DFT results

Formula & Symmetry & Theory & Remark & Result \\
\hline
β-Li3Sb(110) deposited on cubic OsSi(110) & - & r2SCAN+rVV10 & - & work of separation 2.02 J/m²; shortest distance across 2.46 Å; interface dipole -1.68 eV \\
LaMn gate electrode on amorphous SiO2 & - & r2SCAN & a learned potential made the glass & effective work function 3.15 eV; work function of the parted electrode 2.63 eV; unrelaxed work of separation 2.01 J/m² \\
cubic NaBr(100)/rhombohedral CuRhO2(01-12) heterojunction & - & r2SCAN+rVV10 with HSE06 band edges & - & valence offset (film less substrate) -2.18 eV; conduction offset (film less substrate) 0.865 eV \\
cubic BaF2(111) deposited on orthorhombic LaAsTe(001) & - & r2SCAN+rVV10 & - & work of separation 0.842 J/m²; shortest distance across 2.44 Å; interface dipole -2.12 eV \\
Pd2Si/Ga2AsSb(001) Schottky contact & - & r2SCAN with HSE06 band edges & this method failed a lab check: a barrier's change between two contacts on one III–V crystal; this method failed a lab check: a barrier's change between two nitrides or other such compounds on Si or Ge & electron barrier 0.156 eV; hole barrier 0.255 eV \\
antifluorite Na2Te(111)/hexagonal perovskite Ba5Ta4O15(0001) heterojunction & - & r2SCAN+rVV10 with HSE06 band edges & - & valence offset (film less substrate) 3.04 eV; conduction offset (film less substrate) 1.41 eV \\
Fm-3m YP(100) on Fm-3m LiI(100) & - & r2SCAN+rVV10 with HSE06 band edges & this method failed a lab check: a barrier's change between two metals on one substrate & electron barrier 2.81 eV; hole barrier 2.15 eV \\
Al0.8125Ga0.1875As0.3125P0.6875–Zn0.875Mg0.125Se heterointerface on GaAs0.6875P0.3125(110) & - & HSE06 + spin-orbit coupling & this method failed a lab check: barrier for electrons & electron barrier from the first layer into the second -0.00725 eV \\
cubic LaPt2(111) deposited on cubic K2Se(111) & - & r2SCAN+rVV10 & this method failed a lab check: work of separation & work of separation 0.921 J/m² \\
trigonal SiTe2(0001) deposited on ε-GaSe(0001) & - & r2SCAN+rVV10 & this method failed a lab check: work of separation & work of separation 0.272 J/m² \\
Ta5CoSi2 & I4/mcm & r2SCAN & - & density 13.39 g/cm³; energy above competing phases 134 meV/atom; cohesive energy 7.14 eV/atom; states at Fermi level 0.46 per eV per atom \\
hexagonal Si3N4(0001) with a 3C-Ag(111) overlayer & - & r2SCAN+rVV10 with HSE06 band edges & this method failed a lab check: a barrier's change between two metals on one substrate & electron barrier 4.51 eV; hole barrier 1.28 eV \\
B1 LiF(100)/cubic HfPdSn(100) heterojunction & - & r2SCAN+rVV10 with HSE06 band edges & - & valence offset (film less substrate) -6.70 eV; conduction offset (film less substrate) 4.57 eV \\
rhombohedral SrSn2As2(0001) deposited on rhombohedral ZnSnF6(01-12) & - & r2SCAN+rVV10 & - & shortest distance across 2.86 Å; interface dipole -1.88 eV \\
MgHgTe2 & I-42d & HSE06 & - & complexity factor of the electrons in HSE06 0.9; electron mass in HSE06, in the lightest direction 0.13 mₑ; electron mass in HSE06, in the heaviest direction 0.13 mₑ; least vertical distance from the electrons' band to the next, near its edge, in HSE06 1.23 eV; assured complexity factor of the electrons in HSE06 0.9; assured density-of-states mass of the electrons in HSE06 0.12 mₑ \\
hexagonal HfB2(11-20) deposited on orthorhombic Ba2ZnBi2(110) & - & r2SCAN+rVV10 & - & shortest distance across 2.54 Å; interface dipole 2.25 eV \\